We ran DFT (PBE) on TaNbTiN3 in No. 190 (remark: doubtful: it includes the strain energy of another functional's geometry) and found that its ΔE relative to the P-6 configuration is -10.71 meV/atom. We ran DFT (PBE) on TaWTiN3 in No. 189 (remark: doubtful: it includes the strain energy of another functional's geometry) and found that its ΔE relative to the P-6 configuration is 2.699 meV/atom.